Calculations on ScZrV2P2 in I4mm with r²SCAN yield a density of 5.412 g cm⁻³, a mean nearest-neighbor separation of 2.568 angstrom, a length of lattice vector a of 3.641 angstrom, a c lattice constant of 13.88 angstrom and a ⟨d⟩ from the P site to its 9 NNs of 2.613 angstrom.

Calculations on Sc2AsS in P6_3/mmc, No. 194 with HSE yield a DOS within ~0.2 eV of EF of 0.387 states/eV per atom.

Calculations on Nb3CN2 in P-62m, No. 189 with r²SCAN yield a DOS within ~0.2 eV of EF of 0.432 states/eV per atom, an intraband plasma frequency ωp (isotropic average) of 3.503 eV, a free-carrier plasma energy in the ab plane of 3.526 eV, an intraband plasma frequency ωp (E ∥ c) of 3.458 eV, a (ρλ)_avg over directions of 14.91 10⁻¹⁶ Ω m² and a ρλ figure of merit for basal-plane transport of 14.75 10⁻¹⁶ Ω m².

Calculations on MgAs2 in P2_1/m, No. 11 with HSE (remark: doubtful: it includes the strain energy of another functional's geometry) yield an enthalpy of formation of -0.23 eV per atom.